Task: estimate the DFT-PBEsol result for Y2N (R-3m).
Answer: calculated band gap 0.00 eV

Q: What does DFT-PBEsol give for a neutral argon interstitial in Ba4LaSn3O12 (No. 229) (40-atom cell, from the pure elements)?
A: The formation energy is 4.47 eV.

Q: What does rev-vdW-DF2 give for a neutral antimony vacancy defect in ordered AlP0.8Sb0.2 (No. 82) (40-atom cell)?
A: The net spin moment of the cell is 0.998 μB and the largest spin moment on one atom is 0.038 μB.

Task: estimate the DFT-PBEsol result for CaMg2CdTe3Se (No. 71) (remark: doubtful).
Answer: mean electronic relative permittivity 9.429 and long-wavelength refractive index (mean over directions) 3.071

Task: estimate the optB86b-vdW result for LaAg2CdIn (No. 123).
Answer: density of states within about 0.4 eV of the Fermi level 0.725 states/eV per atom

Q: What does DFT-PBEsol give for a neutral Ge-on-Nb antisite (6-fold site) in Nb3Ge2 (P4/mbm) (30-atom cell, Ge-rich)?
A: The formation energy is 1.54 eV.

Task: estimate the DFT-PBEsol result for CoCuSn2(10-10) (No. 164) (3.4 Å film).
Answer: density of states within about 0.2 eV of the Fermi level 1.174 states/eV per atom, spin polarisation near the Fermi level -54.84 % and largest spin moment on one atom 0.670 μB

Task: estimate the HISS result for ScHf2Pt2 (P4/mbm).
Answer: density of states within about 0.4 eV of the Fermi level 0.659 states/eV per atom

Task: estimate the DFT-r2SCAN result for ZrRuAl (No. 157).
Answer: density of states within about 0.4 eV of the Fermi level 0.649 states/eV per atom

Q: What does DFT-PBEsol give for Y3PdZn3Si2(10-10) (No. 189) (11.7 Å film)?
A: The density of states within about 0.2 eV of the Fermi level is 0.548 states/eV per atom.

Task: estimate the HSE03 result for LuPdSn (P31m).
Answer: density of states within about 0.4 eV of the Fermi level 0.338 states/eV per atom

Q: What does DFT-r2SCAN give for a neutral gallium vacancy defect (site 2 of 2) in Ga2AlSb3 (No. 186) (36-atom cell, from the pure elements) (remark: doubtful)?
A: The formation energy is 2.54 eV.